DFT results

We ran CHGNet 0.3.0 (machine-learned potential) on trigonal Nb2C (#164) (uniaxial strain ε = -1.2% along [0001]) and found that its volume is 14.4 Å³/atom.